With DFT-PBEsol, we obtain for Bi at the S position (Bi_S) in chalcopyrite CuGaS2 (sublattice concentration 1/16) a theoretical widest gap near the Fermi level of 0.215 eV and a theoretical gap between filled and empty levels of 0.000 eV. Experiment gives undoped CuGaS2 (chalcopyrite, I-42d) a band gap of 2.43 eV (300 K).
Calculations on Cu substituting for Zn (site 3 of 3) in MgZn3Se3Te (R3m) (1 in 12) with DFT (r2SCAN) yield a lattice constant a of 4.108 Å, a lattice constant c of 40.86 Å, a mean distance from the doped site to its 4 nearest neighbours of 2.507 Å and a change in volume per atom of -0.934 %.
With SOGGA11, we obtain for Co at the Ni position (Co_Ni) in tetragonal TiTaNiAu (P4mm, No. 99) (sublattice concentration 1/8) a density of states within about 0.4 eV of the Fermi level of 0.568 states/eV per atom.
With optPBE-vdW, we obtain for orthorhombic HgZn4SSe4 (F222, No. 22) an onset of strong absorption (10 per μm) of 1.820 eV, a reflectance at 589 nm of 25.83 %, a refractive index at 589 nm of 2.906, an extinction coefficient at 589 nm of 0.645, a refractive index at 193 nm of 1.955 and an extinction coefficient at 193 nm of 1.762.